monoclinic HfO2 [P21/c, monoclinic], Al substituting for Hf, charge +1, spin 1, about C1 symmetry, nucleus: Al with 6 O at 1.84 to 2.10 Å, part of the defect, 2.1 Å from the atom with the most spin by DD-PBE0 on HSE06 geometries (remark: a lower, rearranged state exists) => quadrupole coupling eQVzz/h of ²⁷Al 6.29 MHz, net spin on the atom (in its Voronoi cell) -0.010 electrons
wurtzite AlN, Si substituting for N, charge 0, spin 1/2, about C1 symmetry, nucleus: Al with 3 N at 1.86 to 1.89 Å and 1 Si at 2.27 Å, 2.27 Å from the atom with the most spin by PBEsol on HSE06 geometries => quadrupole coupling eQVzz/h of ²⁷Al 5.39 MHz, net spin on the atom (in its Voronoi cell) 0.109 electrons
alpha-Al2O3 [R-3c], Si on Al's site next to a vacancy of Al, charge -1, spin 1/2, about C1 symmetry, nucleus: Al with 6 O at 1.86 to 1.94 Å, 1.89 Å from the atom with the most spin by r2SCAN on HSE06 geometries => quadrupole coupling eQVzz/h of ²⁷Al -3.28 MHz, net spin on the atom (in its Voronoi cell) -0.006 electrons
rutile TiO2 [P42/mnm], Al on Ti's site, charge +1, spin 1, about Cs symmetry, nucleus: Al with 6 O at 1.87 to 1.95 Å, part of the defect, 1.95 Å from the atom with the most spin by r2SCAN on HSE06 geometries (remark: the sign means little, as η is near 1) => quadrupole coupling eQVzz/h of ²⁷Al -1.54 MHz